DFT results

Compound & Symmetry & Functional & Result \\
\hline
manganese hexafluorotitanate & No. 225 & HSE & largest absolute integrated magnetization in any Mn atomic sphere 4.27 μB \\
Al8Si & I4/mmm & r²SCAN & reflectance at 450 nm 90 %; reflectance at 550 nm 88 %; reflectance at 633 nm 86 %; reflectance at 650 nm 85 % \\
Rb2MnU3O12 & R-3m & r²SCAN+U & EFG V$_{zz}$ (Rb) 0.33 ×10²¹ V/m²; asymmetry parameter of the electric field gradient at Rb 0.00; Rb quadrupolar coupling constant C$_{Q}$ (absolute value) 1.07 MHz; highest-frequency Rb NQR line 0.537 MHz; EFG V$_{zz}$ (Mn) 0.44 ×10²¹ V/m²; asymmetry parameter of the electric field gradient at Mn 0.02 \\
Cl1 Gd1 O4 S1 & No. 14 & r²SCAN shifted to the HSE06 gap & n (λ = 589 nm, E at 3° to c) 1.72; n$_{b}$(589 nm) 1.73; RI at 589 nm (almost normal to the bc plane) 1.75 \\
Ag1 Ca4 Zn1 & No. 123 & r²SCAN & average Bader charge of Ca 1.15 e; average Bader charge of Ag -2.26 e; average Bader charge of Zn -2.33 e \\
metatelluric acid & No. 14 & r²SCAN+rVV10 & EFG V$_{zz}$ (H) 3.59 ×10²¹ V/m²; asymmetry parameter of the electric field gradient at H 0.11; H quadrupolar coupling constant C$_{Q}$ (absolute value) 0.248 MHz; highest-frequency H NQR line 0.193 MHz; EFG V$_{zz}$ (Te) -10.9 ×10²¹ V/m²; asymmetry parameter of the electric field gradient at Te 0.25 \\
K4 Np3 Se8 Tl1 & No. 166 & r²SCAN+rVV10 & N(E$_{F}$) 0.29 per eV per atom \\
YAgAu2Ga2 & P-3m1 & r²SCAN & minimum Au–Ga interatomic distance 2.57 angstrom; minimum Ag–Ga interatomic distance 2.92 angstrom; minimum Y–Au interatomic distance 3.13 angstrom \\